First-principles data

| crystal | space group | theory | normalized volume derivative of the magnetic moment, (V/M)(dM/dV) | bulk modulus [GPa] |
|---|---|---|---|---|
| Gd1 Sn6 V6 | P6/mmm | r²SCAN | 2.01 | 87.4 |
| Y2CoRuAl | Imm2 | r²SCAN | 3.76 | 93.2 |
| V2PdPt | Cmmm | r²SCAN | 4.25 | 189 |
| β-Mn-type Mo₃Co₂N | - | r²SCAN | 1.66 | 276 |
| Ga1 Ni1 Pt1 Rh1 | I4̄m2 | r²SCAN | 1.28 | 219 |
| Ce1 Ir1 Si2 | Cmcm | r²SCAN | 3.09 | 125 |
| Co3 Ru1 Zr2 | P6₃/mmc | r²SCAN | 1.79 | 166 |
| Fe2 Ni3 Zn1 | P4/mmm | r²SCAN | 0.57 | 184 |
| Cr4 Si5 Zr2 | Ibam | r²SCAN | 4.02 | 124 |
| B3 Ni1 V1 | Cmcm | r²SCAN | 2.44 | 284 |
| Co1 Mg2 Sc2 | I4/mmm | r²SCAN | 0.70 | 58.6 |
| Cu3 Ni2 Pt2 | C2/m | r²SCAN | 1.30 | 201 |
| Co3 V2 Zn1 | P4/mmm | r²SCAN | 1.07 | 189 |
| Ir1 La3 | Cmcm | r²SCAN | 5.24 | 24.4 |
| delafossite PdCrO₂ | - | r²SCAN+U | 0.28 | 177 |
| MnGaSn2S5 | Cmc21 | r²SCAN+rVV10 | -0.16 | 20.2 |
| Co1 Ru1 V1 Zn1 | F4̄3m | r²SCAN | 8.42 | 208 |
| Co3 Fe1 Hf2 | R3̄m | r²SCAN | 1.37 | 173 |
| Cu1 Ni5 S8 | F4̄3m | r²SCAN | 5.64 | 105 |
| Sr2NiPd4Sb3 | P-4m2 | r²SCAN | 1.10 | 85.5 |
| HfCoPt6 | P4/mmm | r²SCAN | 0.48 | 244 |
| GdPt2Si2 | P4/nmm | r²SCAN | 0.02 | 164 |
| C1 Pt1 Ti2 V1 | P4/mmm | r²SCAN | 1.91 | 202 |
| Au1 Cr1 Sr1 Te3 | P2₁/m | r²SCAN+rVV10 | 0.43 | 41.0 |